First-principles data

At the HSEsol level, an Ir-on-Cr substitution in cubic Laves phase TaCr₂ (site fraction 1/16) shows a density of states within about 0.4 eV of the Fermi energy of 0.716 states/eV per atom.
At the r²SCAN+SOC level, a neutral vacant Y site (next to 3 As and 3 S) in Y₆As₂PS₃ in P1̄, #2 (calculated in a cell of 36 atoms) shows a density of states within about 0.4 eV of the Fermi energy of 0.257 states/eV per atom.
At the r²SCAN level, neutral Ni on the Zn site in HfNi₂ZnAl₄ in I4/mmm, #139 (calculated in a cell of 32 atoms) shows a density of states within about 0.4 eV of the Fermi energy of 0.420 states/eV per atom.
According to PBEsol, CrMnNi4 in Amm2 (remark: doubtful) has a density of states within about 0.4 eV of the Fermi energy of 1.375 states/eV per atom, a spin polarisation near the Fermi level of 0.25 % and a maximum local spin moment of 1.842 μB.
At the PBEsol level, Pd₅CuGa₆ in C2/m, #12 shows a density of states within about 0.4 eV of the Fermi energy of 0.301 states/eV per atom.
According to PBEsol, a Mg-on-Co substitution in orthorhombic CoSe₂ in Pnnm, #58 (site fraction 1/8) has a density of states within about 0.4 eV of the Fermi energy of 0.637 states/eV per atom.
At the LDA level, a Bi-on-Si substitution in Y₅Si₃ in P6₃/mcm, #193 (site fraction 1/12) shows a density of states within about 0.4 eV of the Fermi energy of 0.693 states/eV per atom.
At the PBEsol level, spinel FeV₂O₄ shows a density of states within about 0.4 eV of the Fermi energy of 0.795 states/eV per atom, a spin polarisation near the Fermi level of -83.53 % and a maximum local spin moment of 3.125 μB.
According to OFR2, a neutral vacant Y site (next to 1 Cu and 6 Pd) in Y₄Pd₃Cu in Pmm2, #25 (calculated in a cell of 32 atoms) has a density of states within about 0.4 eV of the Fermi energy of 0.686 states/eV per atom.
At the LDA level, Mg3Al13 in Amm2 shows a density of states within about 0.4 eV of the Fermi energy of 0.360 states/eV per atom.
At the HSE06 level, Hf substituting for Sc in LaScTiIr2 in I-4m2 (1 in 5) (remark: doubtful: the average over energy may be far from the value at the Fermi level itself, and can even change the other way) shows a density of states within about 0.4 eV of the Fermi energy of 0.761 states/eV per atom.
At the PBEsol level, a Cu-on-Ni substitution in MgTiNi₄ in F4̄3m, #216 (site fraction 1/16) shows a density of states within about 0.4 eV of the Fermi energy of 0.837 states/eV per atom.